Simulation summary

amorphous In-Ga oxide (In:Ga = 2:1), In atom (bonded to 5 O; 2.88 Å from the defect) at interstitial H (charge +1; as a hydroxyl; nearest metals In at 2.5 Å, In at 2.7 Å, In at 2.7 Å, In at 2.8 Å and In at 2.9 Å)
functional: HSE06 on r²SCAN geometries
remark: such values missed their lab check, which had only other elements; a learned potential made the glass
¹¹⁵In quadrupolar coupling constant C_Q: 214 MHz

indium zinc oxide (amorphous, 2 In per 1 Zn), In atom (bonded to 5 O at 2.12 to 2.23 Å), quenched structure 6, no defects
functional: r²SCAN with semicore states
remark: such values missed their lab check, which had only other elements; a learned potential made the glass
¹¹⁵In quadrupolar coupling constant C_Q: 146 MHz